According to HSE06 hybrid DFT, interstitial Fe in zinc-blende GaAs [F-43m] (charge +1, spin 3/2, about C3v symmetry, nucleus: As with 4 Ga at 2.47 to 2.53 Å and 1 Fe at 2.78 Å, 2.78 Å from the atom with the most spin, mean of 3 alike) (remark: the isotropic part lacks core polarization; in a test radical the isotropic part was over 25% off the all-electron value) has a ⁷⁵As hyperfine principal component A1 (ordered by increasing magnitude) of 27.0 MHz, an intermediate-magnitude principal value of the ⁷⁵As hyperfine tensor of 27.7 MHz and an arsenic-75 hyperfine tensor eigenvalue with the largest absolute value of 32.6 MHz.